Crystal & Symmetry & Case & Method & Remark & Result \\
\hline
alpha-Sr2P2O7 & - & holes & r2SCAN + SOC & - & highest power factor over relaxation time (300 K) 7.7 ×10¹⁰ W/(m K² s); highest power factor over relaxation time (600 K) 12 ×10¹⁰ W/(m K² s); highest power factor over relaxation time (900 K) 15 ×10¹⁰ W/(m K² s) \\
AgCuIn2Te4 & I-4 & holes & HSE06 + SOC & - & highest power factor over relaxation time (with a coefficient of at least 100 microvolt per K, 900 K) 30 ×10¹⁰ W/(m K² s) \\
MgSiP2 & Pna21 & holes & r2SCAN + SOC & - & highest power factor over relaxation time (with a coefficient of at least 100 microvolt per K, 300 K) 4.3 ×10¹⁰ W/(m K² s) \\
defect chalcopyrite ZnGa2S4 & I-4 & negative charge carriers (e⁻) & r2SCAN + SOC & - & highest power factor over relaxation time (300 K) 3.2 ×10¹⁰ W/(m K² s); highest power factor over relaxation time (600 K) 12 ×10¹⁰ W/(m K² s); highest power factor over relaxation time (900 K) 27 ×10¹⁰ W/(m K² s) \\
La2Hf2O7 & Cmc21 & holes & HSE06 + SOC & The holes are so heavy that they may hop rather than move in bands, which the calculation assumes & highest power factor over relaxation time (300 K) 10 ×10¹⁰ W/(m K² s); highest power factor over relaxation time (600 K) 15 ×10¹⁰ W/(m K² s); highest power factor over relaxation time (900 K) 16 ×10¹⁰ W/(m K² s) \\
Na2UTe2O10 & C2/m & negative charge carriers (e⁻) & r2SCAN + SOC & The electrons are so heavy that they may hop rather than move in bands, which the calculation assumes & highest power factor over relaxation time (300 K) 2.6 ×10¹⁰ W/(m K² s); highest power factor over relaxation time (600 K) 1.6 ×10¹⁰ W/(m K² s); highest power factor over relaxation time (900 K) 1.2 ×10¹⁰ W/(m K² s) \\
Sb3AsTe6 & P21/m & holes & r2SCAN + SOC & The undoped crystal's own electrons and holes change the coefficient by 10 μV/K or more up to 10¹⁹ per cm³ at 300 K, up to 10²⁰ at 600 K and up to 10²⁰ at 900 K, and the second set's often at heavier doping and lower temperature too. Those values, of which some even have their sign reversed, hang on the gap, and on giving electrons and holes the same relaxation time. r2SCAN usually makes a gap too narrow. HSE06 gives these bands a gap of 0.28 eV & highest power factor over relaxation time (300 K) 8.7 ×10¹⁰ W/(m K² s); highest power factor over relaxation time (600 K) 12 ×10¹⁰ W/(m K² s); highest power factor over relaxation time (900 K) 13 ×10¹⁰ W/(m K² s) \\
CsTaB2O6 & Pmn21 & negative charge carriers (e⁻) & r2SCAN + SOC & - & highest power factor over relaxation time (with a coefficient of at least 100 microvolt per K, 300 K) 5.6 ×10¹⁰ W/(m K² s) \\
titanite-type CaGe2O5 & C2/c & negative charge carriers (e⁻) & r2SCAN + SOC & - & highest power factor over relaxation time (300 K) 2.5 ×10¹⁰ W/(m K² s); highest power factor over relaxation time (600 K) 6.8 ×10¹⁰ W/(m K² s); highest power factor over relaxation time (900 K) 12 ×10¹⁰ W/(m K² s) \\
TlAgS & Pnma & holes & r2SCAN + SOC & The undoped crystal's own electrons and holes change the coefficient by 10 μV/K or more up to 10¹⁸ per cm³ at 600 K and up to 10¹⁹ at 900 K, and the second set's often at heavier doping and lower temperature too. Those values, of which some even have their sign reversed, hang on the gap, and on giving electrons and holes the same relaxation time. r2SCAN usually makes a gap too narrow. HSE06 gives these bands a gap of 0.98 eV & highest power factor over relaxation time (300 K) 9.9 ×10¹⁰ W/(m K² s); highest power factor over relaxation time (600 K) 30 ×10¹⁰ W/(m K² s); highest power factor over relaxation time (900 K) 54 ×10¹⁰ W/(m K² s) \\
BTe & R-3m & holes & r2SCAN + SOC & - & highest power factor over relaxation time (300 K) 6.8 ×10¹⁰ W/(m K² s); highest power factor over relaxation time (600 K) 18 ×10¹⁰ W/(m K² s); highest power factor over relaxation time (900 K) 30 ×10¹⁰ W/(m K² s) \\
AlGeP & P3m1 & holes & HSE06 + SOC & - & highest power factor over relaxation time (300 K) 4.7 ×10¹⁰ W/(m K² s); highest power factor over relaxation time (600 K) 14 ×10¹⁰ W/(m K² s); highest power factor over relaxation time (900 K) 25 ×10¹⁰ W/(m K² s) \\